Computed values

[HSE06 (relaxed in HSE06)] low-density amorphous InGaZnO4 (5.24 g/cm³) with an O vacancy, S5 (168-atom structural model) (remark: a learned potential made the glass; not checked against measurements; the RPA puts such levels lower in energy; corrected for the glass's own relaxation): transition level below conduction band (+2/0, between each charge's most stable site) = -0.19 eV
[r2SCAN] hexagonal molybdenum phosphide (space group P-6m2, hexagonal), copper-for-phosphorus substitution: Bader charge of Cu = -0.35 e, magnetic moment of Cu = 0.0 μB, relaxation volume = 0.6 Å³, shortest Cu-Mo distance = 2.51 Å, shortest Cu-P distance = 3.12 Å
[PBEsol ΔSCF on HSE06 geometries] nitrided SiO2 on the polar faces of 4H-SiC, C atom (bonded to 4 Si at 1.87 to 1.93 Å; 1.9 Å from the defect's centre; 1.3 Å into the 4H-SiC from the interface at the Si face (0001) of 4H-SiC) at a Si dangling bond (backed by three C) (charge 0; spin moment 1 μB; 0.7 Å into the 4H-SiC from the interface at the Si face (0001) of 4H-SiC) in a stack (remark: atoms' shifts narrowly missed their lab check; one small model of the interface; the mean of any spin-split line): core-level C 1s binding-energy shift (relative to the mean line inside the 4H-SiC without the defect) = 0.27 eV
[rev-vdW-DF2//r2SCAN+rVV10] a-HfO2 with a surface OH coverage of 6.7 per nm², reaction butanal → butanal* (bound by its C and its O), 1.19 nm² supercell (remark: not checked against measurements; one patch of a glass that a learned potential made): reaction energy (from the separated reactants to the adsorbed products) = -0.67 eV
[r2SCAN+rVV10] Cu substitutional at the Sn site of freestanding single-layer 1T-SnS2 (remark: a further charge may be stable): most stable charge with Fermi level in mid gap = 0.00 e
[PBE0-D3(BJ)] gaseous Ge(NH2)2: dipole moment = 1.29 D, HOMO energy = -7.00 eV, calculated HOMO-LUMO gap = 6.24 eV, zero-point energy = 132.8 kJ/mol, standard entropy at 298 K = 295 J/(mol K), harmonic wavenumber of the strongest infrared band = 308 cm-1
[r2SCAN] cubic platinum dialuminide (space group Fm-3m, cubic), carbon in an interstitial position, in equilibrium with CH4 and H2 at 1 bar each, compound phases excluded (remark: not checked against measurements; a lower, broken-up form of the interstitial isn't counted): log10 of the solubility in C atoms per host atom (100 °C) = -44.1, log10 of the solubility in C atoms per host atom (400 °C) = -22.0, log10 of the solubility in C atoms per host atom (800 °C) = -11.5
[ωB97M-V/SMD//B3LYP-D4] transition state of the first step in aqueous-phase Si-Ge cleavage of the SiGe model compound SiH(SiH3)2-GeH3 by H2O, 3 further explicit waters, in pure water, direct path with no adduct; at this point: Si-O forms and Si-Ge breaks: Si-Ge Wiberg bond order (bond to the leaving group) = 0.30, intrinsic atomic orbital charge on the central Si = 0.55 e, intrinsic atomic orbital charge on the leaving Ge = -0.24 e, Si-O Wiberg bond order (forming bond) = 0.57
[r2SCAN+rVV10] AlMe2Cl adsorbed on AlN(10-10), with one NH2 on each top Al and one H on each top N, molecularly adsorbed at 1.08 per nm²: shortest bond from adsorbate Al to surface N = 1.97 Å, shortest hydrogen bond (N-H···Cl, from the surface's H to the acceptor) = 2.35 Å, largest change in Al-Cl bond length on adsorption = 0.110 Å, largest change in Al-C bond length on adsorption = 0.036 Å
[ωB97M-V//ωB97X-D3(BJ)] polar dissociation of an isolated AlH(SiH3) molecule to Al(SiH3)⁺ and H⁻ by electron impact (remark: not checked against measurements): thermochemical threshold energy at 0 K = 8.62 eV
[rev-vdW-DF2 on r2SCAN+rVV10 geometries] one Y atom on a free-standing pristine MoTe2 monolayer with the trigonal prismatic 1H structure (remark: the same calculation in r2SCAN+rVV10 missed its lab check): binding energy (at its deepest site, against the free atom, positive if bound) = 3.03 eV, energy relative to the free atom (at the transition state for passing through) = -0.81 eV
[ωB97X-D3(BJ)] gaseous Ru(allyl)I(CO)2⁻, doublet, anion of: (allyl)dicarbonyliodoruthenium: shortest Ru-C distance (center to ligand) = 1.871 Å, longest Ru-C distance (center to ligand) = 2.243 Å, Ru-I distance = 2.795 Å, C-Ru-C angle = 96 degrees, C-Ru-I angle = 93 degrees, C-Ru-allyl angle = 131 degrees
[LC-ωPBE-D3(BJ)/SMD//B3LYP-D4] the aqueous cleavage of the Si-O bond of Si(OH)3-OB(OH)2 (a cluster model of borosilicate glass) by HF, 3 further explicit waters, etchant at 1 mol/L, associative path (remark: this method missed its lab check; in ωB97M-V/SMD it lies below a neighboring minimum, so is no barrier from that side): Gibbs energy of the second transition state relative to the separated reactants (H transfer, 25 °C) = 30.2 kJ/mol, Gibbs energy of the third transition state relative to the separated reactants (Si-O breaks, 25 °C) = 35.4 kJ/mol
[optB88-vdW//r2SCAN+rVV10] bare W(110), reaction [C4H10O3P]* + MoCl5 → Cl* + [C4H10O3P]MoCl4* at a full inhibitor layer of butylphosphonic acid (bound by BuPO3H2 → PC4H10O3* + ½ H2; 5.4 per nm²), less one molecule per cell,, 1.48 nm² cell (remark: not checked against measurements; the reference layer relaxed to a lower form; the top may be a constrained point on the way into the layer): transition-state energy (relative to the separated reactants) = -1.99 eV
[B2GP-PLYP-D3(BJ)//ωB97X-D3(BJ)] the gas-phase dissociative electron attachment e⁻ + MoO2(OEt) → MoO2 + OEt⁻ (remark: not checked against measurements): thermochemical threshold energy at 0 K = 2.97 eV
[PBEsol] Hf-doped rocksalt GaN with Hf on 6.25% of cation sites and charge-compensating cation vacancies on 2.08%, unstressed, disorder represented by a single Ga44Hf3N48 quasirandom cell (remark: the same calculation in HSE06 missed its lab check): calculated band gap (counting any defect levels) = 0.6 eV
[r2SCAN+rVV10] pristine (0001) facet of α-phase Al2O3, surface O atom (bonded to 2 Al, and to C of the adsorbate; 0.5 Å above the adsorbate-free surface's top heavy atom) beside reacted CF2 (split into CF (on Al and O) and F (on Al)), areal coverage of 0.73 per square nanometer (remark: other products may be lower): shortest bond length O-Al = 2.01 Å, longest bond length O-Al = 2.17 Å, bond length O-C (to the adsorbate) = 1.29 Å
[r2SCAN] F_O defect in a-In-Ga-Zn-O with a cation ratio of In:Ga:Zn = 2:3:1, charge -1, as a fluoride ion, with two electrons trapped near it, with F bonded to Ga at 1.96 Å, In at 2.25 Å (remark: a learned potential made the glass): highest harmonic wavenumber of the defect's atoms, with the host held = 381 cm-1, Bader charge of that F = -0.82 e
[r2SCAN+rVV10] (benzene)(1,3-cyclohexadiene)ruthenium adsorbed on bare β-Mo2N(001), molecularly adsorbed at 0.69 per nm² (remark: this method missed its lab check; partly dissociated, with a bond stretched by over 18%; the surface is metastable, as it has a lower form): adsorption energy (negative if bound) = -3.07 eV
[transition-state theory on r2SCAN+rVV10] bare TiN(100), tetrakis(dimethylamido)zirconium adsorbed on a full inhibitor layer of acetylacetone (enol) (bound by Hacac → C5H7O2* + ½ H2; 3.4 per nm²), less one molecule per cell,, 1.78 nm² cell (remark: not checked against measurements; with estimated vibrations): Arrhenius activation energy of molecular desorption (250 °C) = 0.67 eV, log10 of the prefactor of molecular desorption in s⁻¹ (250 °C) = 19.0, log10 of the rate constant of molecular desorption in s⁻¹ (150 °C) = 11.0, log10 of the rate constant of molecular desorption in s⁻¹ (250 °C) = 12.5
[LAK on r2SCAN geometries] amorphous ternary oxide containing gallium and zinc in a mole ratio of 1 to 5, Zn atom (neighbours O at 1.89, 1.90 and 2.00 Å; nearest metal Zn at 2.65 Å; 1.94 Å from the defect) at an O vacancy (charge +1; the missing O was bonded to 4 Zn; nearest metals Zn at 1.8 Å, Zn at 1.9 Å, Zn at 2.0 Å, Zn at 2.4 Å and Zn at 3.1 Å) (remark: not checked against measurements; a learned potential made the glass; the isotropic part lacks core polarization; this form is never the stable one in HSE06): isotropic ⁶⁷Zn hyperfine coupling = 187 MHz, principal ⁶⁷Zn hyperfine value (smallest in size) = 172 MHz, principal ⁶⁷Zn hyperfine value (middle in size) = 177 MHz, principal ⁶⁷Zn hyperfine value (largest in size) = 210 MHz
[harmonic transition-state theory on r2SCAN+rVV10//rev-vdW-DF2] ligand-dissociation step Rh(cyclo[CH2CHCHCHCHCH])* ⟶ Rh* + cyclo[CH2CHCHCHCHCH]* at the Rh(111) surface (remark: the same calculation in rev-vdW-DF2 missed its lab check on barriers; DFT didn't follow the whole path; the slab's lower magnetic state isn't used): log10 of the forward rate constant in s⁻¹ (200 °C) = 3.5, log10 of the forward rate constant in s⁻¹ (300 °C) = 5.1, log10 of the forward rate constant in s⁻¹ (400 °C) = 6.2, log10 of the backward rate constant in s⁻¹ (300 °C, per site at unit coverages) = 4.7
[PBEsol on HSE06 geometries] beta-silicon nitride, nitrogen monovacancy, charge 0, spin 1/2, on the N site with 3 Si at a mean 1.73 Å, about Cs symmetry, nucleus: N with 3 Si at 1.73 Å, 1.73 Å from the atom with the most spin: isotropic ¹⁴N hyperfine coupling a = 27.5 MHz, axial ¹⁴N hyperfine coupling b (A∥ = a + 2b) = 3.37 MHz, quadrupole coupling eQVzz/h of ¹⁴N = -2.03 MHz, net spin on the atom (in its Voronoi cell) = 0.073 electrons
[optB88-vdW//rev-vdW-DF2] CH3CH(CH3)NC(CH3)O* dissociation to CH3C(CH3)NC(CH3)O* + H* at the (111) surface of copper (remark: the same calculation in rev-vdW-DF2 missed its lab check): activation barrier from the adsorbed reactant = 1.36 eV